DFT results

## BiGeS4 (C2/m)
r2SCAN+rVV10 results
formation energy: -0.32 eV/atom

## tetragonal Mo2B (I4/mcm)
r²SCAN results
magnetic moment: 0.00 μB/atom

## Mn2VO(PO4)2 (I4cm)
r2SCAN+U+rVV10 results
shear modulus: 15 GPa
Young's modulus: 42 GPa

## RbFe4Sb12 (Im-3)
r²SCAN results
largest atomic moment: 1.73 μB
magnetisation: 0.00 T
size of the spin polarisation at Fermi level: 0.00 %
lead of parallel spins over the best other order: -61 meV per magnetic atom

## Be4HgZnP4 (P-4m2), (102) surface
r²SCAN results
surface energy: 0.46 J/m2

## NiIr(01-15) surface (R-3m)
r²SCAN results
work function: 4.85 eV

## Be3In2O4 (P-4m2)
r²SCAN results
volume: 11.2 Å³/atom

## Fr2CsScF6 (Fm-3m)
r²SCAN results
density: 5.40 g/cm³
energy above competing phases: -5 meV/atom